With DFT-PBEsol, we obtain for a (10-10)-oriented rhombohedral intermetallic MgAu4CuAl2 surface (#166) (film thickness 5.1 Å) a computed band gap of 0.00 eV.